{"formula": "Ru(CH2CHCHCH2)(PhEt) adsorbed on Ru(0001) precovered with 5.0 O per nm²", "case": "1.59 nm² cell, PhEt: ethylbenzene", "xc": "r2SCAN+rVV10//rev-vdW-DF2", "remark": "the same calculation in rev-vdW-DF2 missed its lab check on clean surfaces; a pose with a barely broken bond is lower; an adsorbed state may be short-lived", "adsorption energy E_ads (negative = bound) [eV]": -3.14}
{"formula": "SiHF3 adsorbed on Rh(100)", "xc": "rev-vdW-DF2", "remark": "this method missed its lab check; some starts fell apart, so it may be short-lived", "adsorption energy E_ads (negative = bound) [eV]": -0.21, "reaction energy to form it from the gases HF, SiH₄ and H₂ [eV]": -4.12}
{"formula": "RhF6 adsorbed on Al/Rh-terminated RhAl(110) precovered with 9.9 F per nm²", "case": "1.01 nm² cell", "xc": "rev-vdW-DF2", "remark": "this method missed its lab check on clean surfaces; the surface itself rearranges; the layer rearranges into a lower form than its reference; an adsorbed state may be short-lived; it may split as it lands; the layer has a lower arrangement that the search missed; the search may have missed a lower arrangement of the layer; may include a further rebuilding of the surface", "adsorption energy E_ads (negative = bound) [eV]": -6.95}
{"formula": "SiCl₃I/MoSi₂(110) (tetragonal phase, Mo/Si-terminated)", "xc": "r2SCAN+rVV10//rev-vdW-DF2", "remark": "the same calculation in rev-vdW-DF2 missed its lab check", "adsorption energy E_ads (negative = bound) [eV]": -2.12, "formation energy w.r.t. HCl(g) + SiH₄(g) + HI(g) + H₂(g) [eV]": -5.26}
{"formula": "SiH4 adsorbed on Si-terminated CoSi2(111) precovered with 2.7 Me-amd per nm²", "case": "1.49 nm² cell, Me-amd: N,N'-dimethylacetamidinate", "xc": "RPBE//rev-vdW-DF2", "remark": "the same calculation in rev-vdW-DF2 missed its lab check on clean surfaces; the layer rearranges into a lower form than its reference; the layer has a lower arrangement that the search missed", "adsorption energy E_ads (negative = bound) [eV]": 0.34}
{"formula": "B2H6 adsorbed on bare Pd(111)", "case": "coverage 0.95 per nm², intact", "xc": "r2SCAN+rVV10", "remark": "this method missed its lab check; at best metastable, as a reacted form is lower in r2SCAN+rVV10", "adsorption energy (negative if bound) [eV]": -0.91}
{"formula": "Ni(iPr-amd)2 adsorbed on Ni/Si-terminated NiSi(111) precovered with 3.9 CH3 per nm²", "case": "1.54 nm² cell, iPr-amd: N,N'-diisopropylacetamidinate", "xc": "rev-vdW-DF2", "remark": "this method missed its lab check on clean surfaces; an adsorbed state may be short-lived", "adsorption energy E_ads (negative = bound) [eV]": -1.08}
{"formula": "RuCp2 adsorbed on bare 4H-SiC(11-20)", "case": "intact molecule, surface coverage 0.93 nm^-2", "xc": "r2SCAN+rVV10", "remark": "this method missed its lab check; partly dissociated, with a bond stretched by over 18%", "adsorption energy (negative if bound) [eV]": -3.18}
{"formula": "CH₃ on ethylbenzene-modified Mo(321) (1.2 ethylbenzene molecules nm⁻²)", "case": "1.67 nm² cell, PhEt: ethylbenzene", "xc": "rev-vdW-DF2", "remark": "this method missed its lab check on clean surfaces", "adsorption energy E_ads (negative = bound) [eV]": -2.80}
{"formula": "Zr(NEtMe)4 adsorbed on Si(111), with one Cl on each top Si atom", "case": "intact molecule, surface coverage 0.65 nm^-2", "xc": "r2SCAN+rVV10", "remark": "not checked against measurements; the gap nearly closes, so it's sensitive to the cell and method", "adsorption energy (negative if bound) [eV]": -0.69}
{"formula": "CH3CH(CH3)OH adsorbed on Ir(111) precovered with 1.9 (EtCp) per nm²", "case": "1.61 nm² cell", "xc": "RPBE//rev-vdW-DF2", "remark": "the same calculation in rev-vdW-DF2 missed its lab check on clean surfaces", "adsorption energy E_ads (negative = bound) [eV]": 0.06}
{"formula": "CH₄ on clean Au(111)", "case": "intact molecule, surface coverage 0.86 nm^-2", "xc": "vdW-DF2", "remark": "the same calculation in r2SCAN+rVV10 missed its lab check; the real surface's reconstruction is left out", "adsorption energy (negative if bound) [eV]": -0.14}
{"formula": "GaEt3 adsorbed on aminated monoclinic HfO2(001), with 3.8 bridging NH2 and 3.8 bridging OH per nm²", "case": "coverage 0.95 per nm², intact", "xc": "ωB97M-V//r2SCAN+rVV10", "remark": "not checked against measurements; the surface is metastable, as it has a lower form", "adsorption energy (negative if bound) [eV]": -1.36}
{"formula": "HNMe2 adsorbed on α-cristobalite SiO2(101) with 4.9 NH2 per nm²", "case": "coverage 0.61 per nm², intact", "xc": "rev-vdW-DF2//r2SCAN+rVV10", "remark": "not checked against measurements; the surface is metastable, as it has a lower form", "adsorption energy (negative if bound) [eV]": -0.51}
{"formula": "AlH(CH3)2 adsorbed on Al-terminated θ-CuAl2(001) precovered with 1.1 iPr-amd per nm²", "case": "1.83 nm² cell, iPr-amd: N,N'-diisopropylacetamidinate", "xc": "optB88-vdW//rev-vdW-DF2", "remark": "the same calculation in rev-vdW-DF2 missed its lab check on clean surfaces", "adsorption energy E_ads (negative = bound) [eV]": -1.65}
{"formula": "CH₂NCCH adsorbed on Al/Cu-terminated η2-CuAl (001) (b < c < a axis convention)", "xc": "rev-vdW-DF2", "remark": "this method missed its lab check", "adsorption energy E_ads (negative = bound) [eV]": -3.49, "reaction energy to form it from the gases CH₄, NH₃ and H₂ [eV]": 3.75}